Calculated properties

compound, space group, case, method, remark, result
Bi₂O₆Se, "Ccce, orthorhombic", "C_O center, Wyckoff position 16i (0.16, 0.18, 0.41), chemical potentials set by the decomposition products", r2SCAN with HSE06 band edges, further charges may be stable, formation energy with Fermi level in mid gap 6.84 eV
Ba2GeTe2Se2, P21/m, "N on Te's site, site 2e at 0.61 0.25 0.91", r2SCAN+rVV10 with HSE06 band edges, -, transition level above valence band (+1/-1) 0.74 eV; transition level below conduction band (+1/-1) 0.81 eV
La₃SbS₆, "Cmc2₁, orthorhombic", Sn_Sb center, r2SCAN+rVV10 with HSE06 band edges, -, transition level above valence band (0/-1) 1.01 eV; transition level below conduction band (0/-1) 0.97 eV
AlAuTe₂, "Pccm, orthorhombic", -, r2SCAN+rVV10, -, formation energy -0.3 eV per atom